Simulation summary

Task: estimate the PET-MAD-S 1.6 (machine-learned potential) result for orthorhombic Cu3YSi2 (#65).
Answer: lowest zone-center optical phonon frequency (negative if imaginary) 84.24 cm-1

Q: What does r²SCAN give for rhombohedral ordered In0.6Al0.4P0.4Sb0.6 (#160) (constrained to the In3Al2As2Sb3 lattice)?
A: The lowest zone-center optical phonon frequency (negative if imaginary) is 29.41 cm-1.

Q: What does PET-OMat-S (machine-learned potential) give for rhombohedral ordered AlP0.8Sb0.2 (#160)?
A: The lowest zone-center optical phonon frequency (negative if imaginary) is 54.55 cm-1, the orientation-averaged phonon thermal conductivity at 300 K is 25.23 W m⁻¹ K⁻¹, the κ_L (⊥ c, 300 K) is 33.40 W m⁻¹ K⁻¹ and the κ_l,avg (300 K, no isotope scattering) is 25.37 W m⁻¹ K⁻¹.

Task: estimate the r²SCAN result for trigonal Zn2Au2Ba3As4 (#164) (+3% [1-100] uniaxial strain, lateral dimensions fixed).
Answer: lowest zone-center optical phonon frequency (negative if imaginary) 33.45 cm-1

Task: estimate the PET-OMat-S (machine-learned potential) result for orthorhombic Al3PAsSb (#21).
Answer: lowest zone-center optical phonon frequency (negative if imaginary) 72.43 cm-1, orientation-averaged phonon thermal conductivity at 300 K 24.16 W m⁻¹ K⁻¹ and κ_l,avg (300 K, no isotope scattering) 24.43 W m⁻¹ K⁻¹

Task: estimate the PBEsol result for rhombohedral GaAuO2 (#166).
Answer: lowest zone-center optical phonon frequency (negative if imaginary) 98.48 cm-1

Task: estimate the SOGGA result for rhombohedral Ru (#166).
Answer: lowest zone-center optical phonon frequency (negative if imaginary) 138.1 cm-1

Q: What does r²SCAN give for monoclinic CaSbO2Cl (#11) (-2% (001) biaxial strain)?
A: The lowest zone-center optical phonon frequency (negative if imaginary) is 90.77 cm-1, the ⟨ε_∞⟩ is 3.709 and the n_∞ (orientational average) is 1.926.

Task: estimate the r2SCAN+D3(BJ) result for orthorhombic Cl3F (#36) (P = 2 GPa).
Answer: lowest zone-center optical phonon frequency (negative if imaginary) -26.37 cm-1

Task: estimate the PBEsol result for tetragonal PdPtHf4 (#123) (+1.2% uniaxial strain parallel to [001]).
Answer: lowest zone-center optical phonon frequency (negative if imaginary) 62.17 cm-1

Q: What does r²SCAN give for cubic GaLiCs2Cl6 (#225) (P = 1 GPa)?
A: The lowest zone-center optical phonon frequency (negative if imaginary) is 62.98 cm-1, the ⟨ε_∞⟩ is 3.077, the n_∞ (orientational average) is 1.754 and the birefringence n_∥ − n_⊥ relative to the optic axis is 0.000.

Q: What does r²SCAN give for tetragonal Au2Nb3 (#139) ((001) in-plane biaxial strain of +2.4%, no out-of-plane cell relaxation)?
A: The lowest zone-center optical phonon frequency (negative if imaginary) is 81.43 cm-1.